First-principles data

La$_{2}$AuGe$_{3}$ (Imm2, no. 44) | r2SCAN | worst-axis ρ$_{0λ}$: 31.7 ×10⁻¹⁶ Ω m²
PaMoO$_{5}$ (C2/c, no. 15) | r2SCAN | E_above_hull: 57 meV per atom | atomisation energy per atom: 6.67 eV per atom | density: 6.98 g/cm³ | ΔE$_{f}$ with SOC: -2.940 eV per atom
ScPSe$_{4}$ (C2/m, no. 12) | r2SCAN+rVV10 | V/N: 25.8 Å^3/atom
LiCr2AsO6 (R3) | r2SCAN+U | average electron effective mass: 2.00 m_e
Fe2BP3O12 (P63/m) | r2SCAN+U | modulus of elasticity in shear: 47.3 GPa | Young modulus: 117 GPa | Poisson's ratio (μ): 0.24 | density: 3.25 g/cm³ | inverse volume compressibility: 72.8 GPa | universal anisotropy index A^U: 0.99; vs measured: density = 3.27 g/cm³ (hexagonal, calculated from X-ray cell)
Bi2ZnTiO6 (I4mm) | r2SCAN | d$_{NN}$(Ti–O): 1.77 Å | d$_{NN}$(Zn–O): 1.88 Å | d$_{NN}$(Bi–O): 2.30 Å
YGa$_{5}$Al (P4/mmm, no. 123) | r2SCAN | ε$_{1}$ at 633 nm: -25 | imaginary part of the relative permittivity at 633 nm: 42
C$_{14}$H$_{10}$ (P2$_{1}$, no. 4) | r2SCAN+rVV10 | C 2p orbital occupancy per atom: 3.1 | occupied C 2p band center relative to the valence band maximum: -5.35 eV | H 1s orbital occupancy per atom: 0.7 | occupied H 1s band center relative to the valence band maximum: -6.01 eV
CaAcPS (R3m) | r2SCAN+rVV10 | ΔE(VB1–VB2): 0.00 eV
In$_{3}$AlN$_{4}$ (Cm, no. 8) | r2SCAN | B/G: 2.27 | v$_{l}$: 6.25 km s⁻¹ | transverse wave speed c$_{T}$: 3.29 km s⁻¹ | average speed of sound: 3.68 km s⁻¹ | Debye temperature (Θ$_{D}$): 453 K | minimum lattice thermal conductivity κ$_{min}$: 1.2 W/mK
Ba$_{3}$Pt$_{2}$Ag$_{3}$ (Cmcm, no. 63) | r2SCAN | E$_{f}$: -0.51 eV per atom
Ca$_{6}$Al$_{2}$Bi (Immm, no. 71) | r2SCAN | 400–700 nm absorption cross section per volume of a sphere in water in the small-particle limit: 27 μm²/μm³ | 700–1350 nm absorption cross section per volume of a sphere in water in the small-particle limit: 7.6 μm²/μm³
Pd$_{3}$Cu$_{2}$Au$_{4}$ (C2/m, no. 12) | r2SCAN | bulk modulus: 165 GPa
Rb$_{2}$LiNd(BO$_{3}$)$_{2}$ (Pbcm, no. 57) | r2SCAN | EFG V$_{zz}$ (Rb): 4.47 ×10²¹ V/m² | EFG asymmetry (Rb): 0.69 | magnitude of the Rb quadrupole coupling constant: 14.4 MHz | max. NQR freq. (Rb): 7.76 MHz | EFG V$_{zz}$ (Li): 0.099 ×10²¹ V/m² | EFG asymmetry (Li): 0.06
CsRb(BH$_{4}$)$_{2}$ (R$\bar{3}$m, no. 166) | r2SCAN shifted to the HSE06 gap | direct-transition absorption onset at α = 1 × 10⁴ cm⁻¹: 7.02 eV | theoretical absorption edge offset above E$_{g}$: 0.14 eV | direct-transition absorption onset at α = 10 × 10⁴ cm⁻¹: 7.27 eV | α at 589 nm (direct transitions only): 0.00 per μm | limiting efficiency of a 0.5-micrometre-thick solar cell based on the direct absorption spectrum: 0.0 %
RaLaCoIrO$_{6}$ (P1, no. 1) | r2SCAN+U | net magnetic moment μ: 0.00 Bohr magnetons per atom